DFT results

ordered FeSi$_{0.75}$Ge$_{0.25}$ [Im-3m]
functional: GGA-PBEsol
bulk modulus: 244 GPa